Computed values

| Crystal | System | Method | Remark | Result |
|---|---|---|---|---|
| cleavage of the Si-N bond in Si(NHSiH₃)₂(OH)-NHSiH₃ (Si3N4 cluster model) by aqueous F⁻ in the presence of NH₄⁺ | associative route in 1 M pre-associated etchant with 3 extra explicit solvent waters | PBE0-D3(BJ)/SMD//B3LYP-D4 | this method missed its lab check; the change with temperature is unreliable; ωB97M-V's Si-N barriers are far below those from measured etch rates | log₁₀(k_TST/s⁻¹) per bond (80 °C, [preassociated etchant] = 1 M) 3.9 |
| hydrolytic Si–Cl bond cleavage by aqueous acid (H₃O⁺) in the Si(SiH₃)₃–Cl cluster model of halogen-etched Si | direct reaction in 1 M etchant without forming an adduct, 6 extra explicit solvent waters | ωB97M-V/C-PCM//B3LYP-D4 | this method missed its lab check; the change with temperature is unreliable; probably too high, as the hydronium must stay beside the bond | decadic logarithm of the Eyring–Polanyi rate per bond in s⁻¹ at 80 °C with etchant at 1 mol dm⁻³ 2.3; decadic logarithm of the Eyring–Polanyi rate per bond in s⁻¹ at 160 °C with etchant at 1 mol dm⁻³ 2.5 |
| the aqueous cleavage of the Hf-O bond of Hf(OH)3-OHf(OH)3 (a cluster model of HfO2) by HF | 1 further explicit water, etchant at 1 mol/L, a path on which the metal first binds the new group | ωB97M-V/C-PCM//B3LYP-D4 | this method missed its lab check; the change with temperature is unreliable; the metal has fewer neighbors than in many solids, so may react far more easily than its film; the metal may hold too few waters; ωB97M-V's barriers on metals are below measured ones; forms with a further bridge, which can be much lower, were left out | decadic logarithm of the Eyring–Polanyi rate per bond in s⁻¹ at 80 °C with etchant at 1 mol dm⁻³ 1.2 |
| aqueous H₂O₂ oxidation, with HF participating, of the Si–Ge bond in a cluster mimicking SiGe (Si(GeH₃)₃-GeH₃) | extra explicit H2O: 3, etchant: 1 M and preassociated, oxidation: single-step | PBE0-D3(BJ)/SMD//B3LYP-D4 | this method missed its lab check; the change with temperature is unreliable; ωB97M-V's barriers for Ge and SiGe are far above those from measured etch rates | log₁₀(k_TST/s⁻¹) per bond (80 °C, [preassociated etchant] = 1 M) -8.5 |
| aqueous cleavage of the Al-O bond of [AlF2(H2O)3-OH2]⁺ by water | water ligand exchange in neat water with 3 additional explicit waters | ωB97M-V/C-PCM//B3LYP-D4 | this method missed its lab check; the change with temperature is unreliable; ωB97M-V's barriers on metals are below measured ones | log10 of the per-bond transition state theory rate in s⁻¹ at 80 °C in pure H2O 6.1 |
| aqueous cleavage of the Si-O bond of Si(OSi(OH)3)2(OH)-OSi(OH)3 (a cluster model of SiO2) by water (helped by H3PO4) | 3 additional explicit H₂O, etchant at 1 mol L⁻¹, associative reaction path | ωB97M-V/C-PCM//B3LYP-D4 | this method missed its lab check; the change with temperature is unreliable | decadic logarithm of the Eyring–Polanyi rate per bond in s⁻¹ at 80 °C with etchant at 1 mol dm⁻³ -1.5; decadic logarithm of the Eyring–Polanyi rate per bond in s⁻¹ at 160 °C with etchant at 1 mol dm⁻³ -1.3 |
| the aqueous cleavage of the Hf-O bond of Hf(OH)3-OZr(OH)3 (a cluster model of doped or mixed HfO2) by HCl | 3 further explicit waters, etchant at 1 mol/L, its parts already together, a path on which the metal first binds the new group | PBE0-D3(BJ)/SMD//B3LYP-D4 | this method missed its lab check; the change with temperature is unreliable; the metal has fewer neighbors than in many solids, so may react far more easily than its film; the metal may hold too few waters; ωB97M-V's barriers on metals are below measured ones; forms with a further bridge, which can be much lower, were left out | log₁₀(k_TST/s⁻¹) per bond (80 °C, [preassociated etchant] = 1 M) 5.2 |
| H₃PO₄-induced splitting of HfF₃-OHf(OH)₃ (HfO₂ model cluster) at its Hf–O bond under aqueous conditions | 3 additional explicit H₂O, etchant at 1 mol L⁻¹, path starting with binding of the new group at the metal center | PBE0-D3(BJ)/SMD//B3LYP-D4 | this method missed its lab check; the change with temperature is unreliable; the metal has fewer neighbors than in many solids, so may react far more easily than its film; the metal may hold too few waters; ωB97M-V's barriers on metals are below measured ones; forms with a further bridge, which can be much lower, were left out | decadic logarithm of the Eyring–Polanyi rate per bond in s⁻¹ at 80 °C with etchant at 1 mol dm⁻³ 6.3; decadic logarithm of the Eyring–Polanyi rate per bond in s⁻¹ at 160 °C with etchant at 1 mol dm⁻³ 7.6 |
| aqueous cleavage of the Si-H bond of SiH2(CH3)-H (a cluster model of hydrogen-rich SiC or SiCO) by F⁻ | 3 additional explicit H₂O, etchant at 1 mol L⁻¹, associative reaction path | PBE0-D3(BJ)/SMD//B3LYP-D4 | this method missed its lab check; the change with temperature is unreliable | decadic logarithm of the Eyring–Polanyi rate per bond in s⁻¹ at 80 °C with etchant at 1 mol dm⁻³ -3.5 |
| OH⁻-induced Si–O bond scission in Si(CH₃)F₂–OSiH₃ (low-k OSG cluster model) in aqueous solution | 3 additional explicit H₂O, etchant at 1 mol L⁻¹, associative reaction path | PBE0-D3(BJ)/SMD//B3LYP-D4 | this method missed its lab check; the change with temperature is unreliable | decadic logarithm of the Eyring–Polanyi rate per bond in s⁻¹ at 80 °C with etchant at 1 mol dm⁻³ 5.1 |
| the aqueous cleavage of the In-O bond of InF2(H2O)-OIn(OH)2(H2O) (a cluster model of In2O3) by water | 3 further explicit waters, in pure water, hydrolysis | r2SCAN-D4/SMD//B3LYP-D4 | this method missed its lab check; the change with temperature is unreliable; the metal has fewer neighbors than in many solids, so may react far more easily than its film; the metal may hold too few waters; ωB97M-V's barriers on metals are below measured ones; forms with a further bridge, which can be much lower, were left out | log10 of the per-bond transition state theory rate in s⁻¹ at 80 °C in pure H2O 6.6; log10 of the per-bond transition state theory rate in s⁻¹ at 160 °C in pure H2O 7.7 |
| the aqueous cleavage of the Si-Si bond of SiF3-SiH3 (a cluster model of silicon) by NH2O⁻ | 3 further explicit waters, etchant at 1 mol/L, associative path | ωB97M-V/C-PCM//B3LYP-D4 | this method missed its lab check; the change with temperature is unreliable | decadic logarithm of the Eyring–Polanyi rate per bond in s⁻¹ at 80 °C with etchant at 1 mol dm⁻³ 5.4 |
| Si–C bond cleavage in the low-k organosilicate cluster model Si(OH)F₂–CH₃ by two HF molecules in aqueous solution | associative route in 1 M pre-associated etchant with 3 extra explicit solvent waters | DLPNO-CCSD(T)/CBS//B3LYP-D4 plus ωB97M-V/SMD solvation | this method missed its lab check; the change with temperature is unreliable; B3LYP-D4 and ωB97M-V disagree, so the saddle may be misplaced | log₁₀(k_TST/s⁻¹) per bond (80 °C, [preassociated etchant] = 1 M) -10.6 |
| aqueous cleavage of the Ge-Ge bond of GeH2-Ge on an edge of a ten-atom cage cut from germanium and capped with H, as on a (100) face (a cluster model of germanium) by F⁻ | direct reaction in 1 M etchant without forming an adduct, 3 extra explicit solvent waters | ωB97M-V/C-PCM//B3LYP-D4 | this method missed its lab check; the change with temperature is unreliable; ωB97M-V's barriers for Ge and SiGe are far above those from measured etch rates | decadic logarithm of the Eyring–Polanyi rate per bond in s⁻¹ at 80 °C with etchant at 1 mol dm⁻³ -11.1 |
| breaking by water, helped by H₃PO₄, of the Si-Si bond of an edge SiHF-Si on a ten-atom silicon cage capped with H (a (100)-face cluster model of silicon), in aqueous solution | 3 additional explicit H₂O, etchant at 1 mol L⁻¹, associative reaction path | PBE0-D3(BJ)/SMD//B3LYP-D4 | this method missed its lab check; the change with temperature is unreliable | decadic logarithm of the Eyring–Polanyi rate per bond in s⁻¹ at 80 °C with etchant at 1 mol dm⁻³ -1.5; decadic logarithm of the Eyring–Polanyi rate per bond in s⁻¹ at 160 °C with etchant at 1 mol dm⁻³ -0.9 |
| solution-phase oxidation of the Si-Si linkage of SiH₃-SiH₃ (a molecular cluster representing silicon) by H₂O₂ in water | stepwise oxidative pathway, 1 M etchant, 6 added explicit waters | PBE0-D3(BJ)/SMD//B3LYP-D4 | this method missed its lab check; the change with temperature is unreliable | decadic logarithm of the Eyring–Polanyi rate per bond in s⁻¹ at 80 °C with etchant at 1 mol dm⁻³ -5.1 |
| the aqueous cleavage of the Sc-N bond of ScF2(H2O)-NHSc(OH)2(H2O) (a cluster model of ScN) by H3PO4 | 3 further explicit waters, etchant at 1 mol/L, a path on which the metal first binds the new group | r2SCAN-D4/SMD//B3LYP-D4 | this method missed its lab check; the change with temperature is unreliable; the metal has fewer neighbors than in many solids, so may react far more easily than its film; the metal may hold too few waters; ωB97M-V's barriers on metals are below measured ones; forms with a further bridge, which can be much lower, were left out | decadic logarithm of the Eyring–Polanyi rate per bond in s⁻¹ at 80 °C with etchant at 1 mol dm⁻³ 4.9; decadic logarithm of the Eyring–Polanyi rate per bond in s⁻¹ at 160 °C with etchant at 1 mol dm⁻³ 6.4 |
| splitting of the Si–Si linkage of SiH₃-SiH₃ (a cluster representing silicon) by NH₃ dissolved in water | direct reaction in 1 M etchant without forming an adduct, 3 extra explicit solvent waters | ωB97M-V/SMD//B3LYP-D4 | this method missed its lab check; rough, as its top isn't a saddle | decadic logarithm of the Eyring–Polanyi rate per bond in s⁻¹ at 25 °C with etchant at 1 mol dm⁻³ -11.5; dilute-limit log k at 25 °C (k = second-order Eyring rate constant per bond in M⁻¹ s⁻¹) -11.5 |
| the aqueous cleavage of the Ge-H bond of GeH3-H by HF with H3O⁺ | 3 further explicit waters, etchant at 1 mol/L, its parts already together, direct path with no adduct | LC-ωPBE-D3(BJ)/SMD//B3LYP-D4 | this method missed its lab check; the change with temperature is unreliable; ωB97M-V's barriers for Ge and SiGe are far above those from measured etch rates | log₁₀(k_TST/s⁻¹) per bond (80 °C, [preassociated etchant] = 1 M) -8.6 |
| H₃PO₄-induced splitting of Hf(OH)₃-OHf(OH)₃ (HfO₂ model cluster) at its Hf–O bond under aqueous conditions | 2 additional explicit H₂O, etchant at 1 mol L⁻¹, path starting with binding of the new group at the metal center | ωB97M-V/C-PCM//B3LYP-D4 | this method missed its lab check; the change with temperature is unreliable; the metal has fewer neighbors than in many solids, so may react far more easily than its film; the metal may hold too few waters; ωB97M-V's barriers on metals are below measured ones; forms with a further bridge, which can be much lower, were left out | decadic logarithm of the Eyring–Polanyi rate per bond in s⁻¹ at 80 °C with etchant at 1 mol dm⁻³ 4.6; decadic logarithm of the Eyring–Polanyi rate per bond in s⁻¹ at 160 °C with etchant at 1 mol dm⁻³ 6.3 |
| the aqueous cleavage of the B-O bond of B(OH)F-OSi(OH)3 (a cluster model of borosilicate glass) by two HF | 3 further explicit waters, etchant at 1 mol/L, its parts already together, associative path | ωB97M-V/C-PCM//B3LYP-D4 | this method missed its lab check; the change with temperature is unreliable; rough, as its top isn't a saddle; a lower path may exist | log₁₀(k_TST/s⁻¹) per bond (80 °C, [preassociated etchant] = 1 M) 3.9 |
| aqueous cleavage of the Si-As bond of SiH2(OH)-AsH2 (a cluster model of arsenic-doped silicon) by HF2⁻ with NH4⁺ | associative route in 1 M pre-associated etchant with 3 extra explicit solvent waters | PBE0-D3(BJ)/SMD//B3LYP-D4 | this method missed its lab check; the change with temperature is unreliable | log₁₀(k_TST/s⁻¹) per bond (80 °C, [preassociated etchant] = 1 M) 4.0 |
| HF-induced splitting of Si(OH)₃-OSi(OH)₂F (SiO₂ model cluster) at its Si–O bond under aqueous conditions | 3 additional explicit H₂O, etchant at 1 mol L⁻¹, associative reaction path | ωB97M-V/C-PCM//B3LYP-D4 | this method missed its lab check; the change with temperature is unreliable | decadic logarithm of the Eyring–Polanyi rate per bond in s⁻¹ at 80 °C with etchant at 1 mol dm⁻³ 2.7 |
| the aqueous cleavage of the Ti-O bond of Ti(OH)2F-OTi(OH)3 (a cluster model of TiO2) by HF | 3 further explicit waters, etchant at 1 mol/L, a path on which the metal first binds the new group | PBE0-D3(BJ)/SMD//B3LYP-D4 | this method missed its lab check; the change with temperature is unreliable; the metal has fewer neighbors than in many solids, so may react far more easily than its film; the metal may hold too few waters; ωB97M-V's barriers on metals are below measured ones; forms with a further bridge, which can be much lower, were left out | decadic logarithm of the Eyring–Polanyi rate per bond in s⁻¹ at 80 °C with etchant at 1 mol dm⁻³ 5.3 |
| the aqueous oxidation of the Si-Si bond of Si(SiH3)3-SiH3 (a cluster model of silicon) by H2O2 with HCl | 3 further explicit waters, etchant at 1 mol/L, its parts already together, one-step oxidation | PBE0-D3(BJ)/SMD//B3LYP-D4 | this method missed its lab check; the change with temperature is unreliable | log₁₀(k_TST/s⁻¹) per bond (80 °C, [preassociated etchant] = 1 M) -6.5 |
| H₃PO₄-induced splitting of SiF₃-N(CH₃)SiH₃ (SiCN model cluster) at its Si–N bond under aqueous conditions | 3 additional explicit H₂O, etchant at 1 mol L⁻¹, associative reaction path | PBE0-D3(BJ)/SMD//B3LYP-D4 | this method missed its lab check; the change with temperature is unreliable; rough, as its top isn't a saddle; ωB97M-V's Si-N barriers are far below those from measured etch rates | decadic logarithm of the Eyring–Polanyi rate per bond in s⁻¹ at 80 °C with etchant at 1 mol dm⁻³ 5.4; decadic logarithm of the Eyring–Polanyi rate per bond in s⁻¹ at 160 °C with etchant at 1 mol dm⁻³ 4.9 |
| aqueous H₂O₂ oxidation, with NH₃ participating, of the Ge–Si bond in a cluster mimicking SiGe (GeH(SiH₃)₂-SiH₃) | multi-step oxidation pathway, 3 extra explicit waters, 1 mol L⁻¹ pre-associated etchant | r2SCAN-D4/SMD//B3LYP-D4 | this method missed its lab check; the change with temperature is unreliable; ωB97M-V's barriers for Ge and SiGe are far above those from measured etch rates | log₁₀(k_TST/s⁻¹) per bond (80 °C, [preassociated etchant] = 1 M) 2.9 |
| aqueous cleavage of the Si-O bond of Si(CH₂CH₂CF₃)(OH)₂-OSiH₃ (a cluster model of a low-k film or a silane's monolayer) by water (helped by H₃PO₄) | 3 additional explicit H₂O, etchant at 1 mol L⁻¹, associative reaction path | ωB97M-V/C-PCM//B3LYP-D4 | this method missed its lab check; the change with temperature is unreliable | decadic logarithm of the Eyring–Polanyi rate per bond in s⁻¹ at 80 °C with etchant at 1 mol dm⁻³ -4.6; decadic logarithm of the Eyring–Polanyi rate per bond in s⁻¹ at 160 °C with etchant at 1 mol dm⁻³ -3.8 |
| the aqueous cleavage of the Si-H bond of Si(SiH3)3-H (a cluster model of silicon) by water | no further explicit waters, etchant at 1 mol/L, direct path with no adduct | PBE0-D3(BJ)/SMD//B3LYP-D4 | this method missed its lab check; the change with temperature is unreliable | log10 of the per-bond transition state theory rate in s⁻¹ at 80 °C in pure H2O -14.9; log10 of the per-bond transition state theory rate in s⁻¹ at 160 °C in pure H2O -10.5 |
| H₃O⁺-mediated acidic hydrolysis of the Si-H bond of Si(SiH₃)₂(OH)-H in water (model of silicon) | direct reaction in 1 M etchant without forming an adduct, 3 extra explicit solvent waters | LC-ωPBE-D3(BJ)/SMD//B3LYP-D4 | this method missed its lab check; the change with temperature is unreliable; probably too high, as the hydronium must stay beside the bond | decadic logarithm of the Eyring–Polanyi rate per bond in s⁻¹ at 80 °C with etchant at 1 mol dm⁻³ -6.0; decadic logarithm of the Eyring–Polanyi rate per bond in s⁻¹ at 160 °C with etchant at 1 mol dm⁻³ -4.2 |
| the aqueous cleavage of the Zn-O bond of Zn(OH)(H2O)2-OSn(OH)3 (a cluster model of an oxide of In, Ga, Zn or Sn, such as IGZO or ITO) by HF | 3 further explicit waters, etchant at 1 mol/L, a path on which the metal first binds the new group | ωB97M-V/C-PCM//B3LYP-D4 | this method missed its lab check; the change with temperature is unreliable; the metal has fewer neighbors than in many solids, so may react far more easily than its film; the metal may hold too few waters; ωB97M-V's barriers on metals are below measured ones; forms with a further bridge, which can be much lower, were left out | decadic logarithm of the Eyring–Polanyi rate per bond in s⁻¹ at 80 °C with etchant at 1 mol dm⁻³ 7.1 |
| Si-Si back-bond oxidation of edge Si(OH)₂-Si on an H-saturated Si10 cluster mimicking a (100) silicon face, by H₂O₂ and HCl in water | multi-step oxidation pathway, 3 extra explicit waters, 1 mol L⁻¹ pre-associated etchant | ωB97M-V/C-PCM//B3LYP-D4 | this method missed its lab check; the change with temperature is unreliable | log₁₀(k_TST/s⁻¹) per bond (80 °C, [preassociated etchant] = 1 M) -3.0 |